Calculations on La3AsS3 (P2_1/m) (-1.6% axial strain in the [001] direction) with r²SCAN yield a volume of 29.0 Å³ per atom.
Calculations on Zr2InC MAX phase (P6_3/mmc) with r²SCAN yield a density of states within about 0.2 eV of the Fermi level of 0.264 states/eV per atom, a shear modulus (Hill average) of 90.28 GPa, a Young's modulus (Hill average) of 218.7 GPa, an elastic constant C11 of 265.8 GPa, an elastic constant C12 of 64.34 GPa and an elastic constant C13 of 61.36 GPa.